Calculated properties

Q: What does DFT (r2SCAN) give for MgCd2ZnTe4 [R3m] (R3m-ordered, unlike-pair fraction 10%)?
A: The calculated band gap is 1.41 eV.

Task: estimate the SevenNet-0 (machine-learned potential) result for Na3LiO4 [Amm2].
Answer: lowest optical phonon at the zone centre (negative if imaginary) 20.30 cm⁻¹

Task: estimate the DFT (r2SCAN) result for HfZrSi2 [P4/mmm].
Answer: lattice constant a 3.798 Å, lattice constant c 5.370 Å, density 6.985 g/cm³, mean distance to the nearest neighbour 2.685 Å, shortest distance from Hf to its first shell of neighbours 2.685 Å and longest distance from Hf to its first shell of neighbours 2.686 Å

Q: What does DFT (r2SCAN) give for TaW2Ti4Cu2 [C2/m] (on the lattice of TaW2Ti4Mo2)?
A: The density of states within about 0.2 eV of the Fermi level is 1.098 states/eV per atom.

Q: What does DFT-LDA give for TiCo2CuAlGa [Pmm2] (Pmm2 order with 50% unlike pairs)?
A: The density of states within about 0.4 eV of the Fermi level is 0.587 states/eV per atom.

Task: estimate the PET-OMAD-S (machine-learned potential) result for AgIn [R-3m].
Answer: energy relative to the P4mm structure -7.45 meV/atom

Task: estimate the PET-OMat-S (machine-learned potential) result for Ta2NbGa2 [P4/mbm].
Answer: bulk modulus 177 GPa

Q: What does PBE0 give for Ag2Al2S3Te [C2] (+0.8% uniaxial strain along [001])?
A: The calculated smallest direct gap is 3.316 eV.

Task: estimate the N12 result for C4H5IN2O [P-1] (-4.5% biaxial strain parallel to (010), zero out-of-plane strain) (remark: doubtful).
Answer: mean electron effective mass 1.53 m_e

Task: estimate the PET-OMAD-S+D3(BJ) (machine-learned potential) result for Na4CdAs2 [R-3m] (remark: without LO-TO splitting).
Answer: highest zone-center phonon frequency 274 cm-1

Q: What does DFT (PBEsol) give for Rb4SnPb3Br12 [I4/m]?
A: The volume is 37.6 Å³/atom.

Q: What does vdW-DF2 give for InB4P3As2 [R3m]?
A: The density of states within about 0.2 eV of the Fermi level is 0.200 states/eV per atom.